r²SCAN predicts that Na3B6O10Cl in P212121 has a bulk modulus K of 43 GPa.

r2SCAN shifted to the HSE06 gap gives Cd2B2O5 (cadmium pyroborate) in P-1 a static index of refraction (electronic only) of 1.75, an electronic part of the relative permittivity (εel) of 3.07, a real refractive index (589 nm) of 1.77, a birefringence Δn at long wavelengths of 0.080, a Δn at 589 nm of 0.085 and an Abbe's number of 51.

r²SCAN gives Ca2AlSi2 in Immm a mean Ca Bader volume of 14.4 Å^3, a mean Al Bader volume of 17.4 Å^3 and a mean Si Bader volume of 31.1 Å^3.

r2SCAN+U gives ZnVSi2O6 in C2/c a C46 of -3.1 GPa.

r²SCAN predicts that Ca2NiP2 in C2/m has a density of electronic states at εF of 0.37 per eV per atom.

r²SCAN predicts that CrFe2Ni in Cmm2 has a R(450 nm) of 60 %, a R(550 nm) of 61 %, a R(633 nm) of 64 % and a R(650 nm) of 64 %.

r2SCAN+rVV10 predicts that Cs2MnSe3 in Cmcm has a 3d-projected local density of states at the Fermi level per eV per manganese atom of 0.11 and a 4p-projected local density of states at the Fermi level per eV per selenium atom of 0.14.

r²SCAN predicts that MgPtO3 in R3c has a formation energy of -1.57 eV/atom.

r²SCAN predicts that RaSi6N8 in Imm2 has a me* along a of 1.0 m₀, an electron effective mass along the b axis of 1.2 m₀ and an electron effective mass along the c axis of 1.8 m₀.

r2SCAN+U+rVV10 predicts that Rb2NaNiCl6 in P-3m1 has a magnetic moment of 0.10 μ_B/atom.

r2SCAN+rVV10 predicts that K2Au2ThSe4 in C2/m has a distance between the nearest gold and selenium atoms of 2.60 Å, a distance between the nearest thorium and selenium atoms of 2.93 Å and a distance between the nearest potassium and selenium atoms of 3.26 Å.

r²SCAN gives Sc4MgAg5 in P4/mmm a ratio of absorption cross-section to particle volume for a small sphere suspended in water at wavelengths of 400 to 700 nm of 27 μm²/μm³ and a ratio of absorption cross-section to particle volume for a small sphere suspended in water at wavelengths of 700 to 1350 nm of 8.3 μm²/μm³.

r2SCAN shifted to the HSE06 gap predicts that RbV3O8 in P21/m has a static index of refraction (electronic only) of 2.13, an electronic part of the relative permittivity (εel) of 4.52, a real refractive index (589 nm) of 2.22, a birefringence Δn at long wavelengths of 0.162, a Δn at 589 nm of 0.213 and an Abbe's number of 15.

r²SCAN predicts that YFe3Ga2 in P6/mmm has a 4d-projected local density of states at the Fermi level per eV per yttrium atom of 0.37, a 3d-projected local density of states at the Fermi level per eV per iron atom of 0.69, a 4s-projected local density of states at the Fermi level per eV per gallium atom of 0.016 and a 4p-projected local density of states at the Fermi level per eV per gallium atom of 0.19.

r²SCAN predicts that RbMgRhF6 in Imma has a per-atom electron population of the occupied Rb(4p) states of 6.0, a centroid of the occupied Rb 4p PDOS (E_VBM = 0) of -9.52 eV, a per-atom electron population of the occupied Rh(4d) states of 7.0, a centroid of the occupied Rh 4d PDOS (E_VBM = 0) of -1.95 eV, a per-atom electron population of the occupied F(2p) states of 5.7 and a centroid of the occupied F 2p PDOS (E_VBM = 0) of -4.14 eV.

r²SCAN predicts that SrCu2Ge in P63/mmc has a real permittivity ε′ at 633 nm of -4.7 and an imaginary part of the dielectric constant at a wavelength of 633 nm of 14.

r2SCAN+rVV10 predicts that Cs2RbIrBr6 in Fm-3m has a m*_DOS (electrons) of 1.5 m₀, a conduction-band effective DOS at 300 K of 4.8e+19 cm^-3, an energy difference between the first and second conduction bands of 0.32 eV, an effective mass (holes) of 3.8 m₀, an effective hole mass for density of states calculations of 13 m₀ and an effective valence band density of states (300 K) of 1.2e+21 cm^-3.

r²SCAN predicts that BaCoSi2 in Pmmn has an EFG Vzz (Ba) of -10.9 ×10²¹ V/m², an electric field gradient asymmetry η at the barium nucleus of 0.95, a magnitude of CQ(Ba) of 62.4 MHz, a highest nuclear quadrupole resonance frequency of barium of 35.6 MHz, an EFG Vzz (Co) of 2.75 ×10²¹ V/m² and an electric field gradient asymmetry η at the cobalt nucleus of 0.52.

r2SCAN+U+rVV10 predicts that NiCl3 (nickel(III) chloride) in P312 has a distance between the nearest nickel and chlorine atoms of 2.23 Å.

HSE gives caesium silver indium chloride double perovskite in Fm-3m a calculated Eg^dir of 2.37 eV and a calculated band gap with SOC of 2.35 eV.

r2SCAN+U predicts that Fr5PuO6 in C2/m has a Pu magnetic moment of 1.31 Bohr magnetons.

r²SCAN predicts that Ni6Si5 in P21/m (remark: metallic, and in good metals electrons carry most of the heat) has a B/G ratio of 2.36, a speed of longitudinal sound waves of 6.69 km s⁻¹, a shear sound velocity of 3.48 km s⁻¹, a mean acoustic wave velocity of 3.89 km s⁻¹, a Debye temperature θD of 507 K and a theoretical minimum κL of 1.5 W m-1 K-1.

r²SCAN predicts that Rb3IrO6 in P4/mnc has an E_hull of 90 meV atom⁻¹, an E_coh of 3.72 eV/atom, a crystallographic density Dx of 4.89 g/cm3 and a heat of formation with spin-orbit effects included of -1.086 eV/atom.

r2SCAN+rVV10 predicts that AgInS2 (silver indium disulfide) in Pmn21 has a λ at the reflectance dip of 440 nm and a dip reflectance of 20 %.

r²SCAN predicts that ErNi4B in P6/mmm has a bare Drude plasma energy of 3.74 eV, a smallest principal Drude plasma energy ħω_p of 2.94 eV, a lowest plasmon frequency of 14.92 eV, a negative of the ratio of the real to the imaginary part of the permittivity at 633 nm of 0.21, a fraction of incident sunlight absorbed by an opaque specimen of 37 % and a visible light transmission (VLT) through a 10 nm film of 20 %.

r²SCAN predicts that NaMgHSe in R-3m has a m*_DOS (electrons) of 1.2 m₀, a conduction-band effective DOS at 300 K of 3.5e+19 cm^-3, an energy difference between the first and second conduction bands of 0.72 eV, an effective mass (holes) of 1.0 m₀, an effective hole mass for density of states calculations of 2.3 m₀ and an effective valence band density of states (300 K) of 8.8e+19 cm^-3.

r2SCAN shifted to the HSE06 gap gives NiCr2Se4 in C2/m a static index of refraction (electronic only) of 3.96, an electronic part of the relative permittivity (εel) of 15.7, a real refractive index (589 nm) of 3.49, a birefringence Δn at long wavelengths of 0.382, a Δn at 589 nm of 1.114 and an absorption threshold for vertical transitions at α = 1 μm⁻¹ of 1.04 eV.

r²SCAN gives Ca2Mg3Sn4 in Cmce a 3d-projected local density of states at the Fermi level per eV per calcium atom of 0.45, a 5s-projected local density of states at the Fermi level per eV per tin atom of 0.047 and a 5p-projected local density of states at the Fermi level per eV per tin atom of 0.85.

r²SCAN gives Sc3RhIn2 in Cmmm a R(450 nm) of 47 %, a R(550 nm) of 46 %, a R(633 nm) of 48 % and a R(650 nm) of 49 %.

r2SCAN+rVV10 gives Rb3K3PbBr8 in R-3m a mean Bader charge on rubidium atoms of 0.84 e, a mean Bader charge on potassium atoms of 0.84 e, a mean Bader charge on lead atoms of 1.18 e and a mean Bader charge on bromine atoms of -0.78 e.

r²SCAN predicts that HfPd6Zn5 in Cmmm has a C11 of 207 GPa, a C12 of 136 GPa, a C13 of 139 GPa, a C22 of 210 GPa, a C23 of 141 GPa and a C33 of 196 GPa.

r²SCAN predicts that SrPtZn2Al in Imm2 has an interband contribution to ε2 at 3 eV of 5.4 and an interband contribution to ε2 at 5 eV of 4.7.